First-principles data

| Formula | Space group | System | Functional | Substitution energy [eV] |
|---|---|---|---|---|
| α-quartz silica | No. 154 | Si-site Ir, 1 in every 9 substituted | hybrid DFT (HSE06) | 10.15 |